Computed values

When an O atom (neighbours Ga at 1.90 Å (which has 4 O), Zn at 2.00 Å (4 O), In at 2.21 Å (5 O), In at 2.51 Å (5 O); 2.5 Å from the defect) at interstitial H (charge -1; as H on metal; nearest metals Ga at 1.6 Å, Ga at 2.0 Å, Ga at 2.8 Å, Zn at 3.3 Å and In at 3.4 Å) in amorphous InGaZnO4 of low density (4.75 g/cm³) is calculated with HSE06 ΔSCF on r²SCAN geometries (remark: not checked against measurements; a learned potential made the glass; usually not the lowest form at this charge; without the cell's charged background, about 0.2 eV higher per unit of positive charge), the core-electron binding energy shift ΔCEBE of O 1s from the O mean in the defect-free film is -0.09 eV.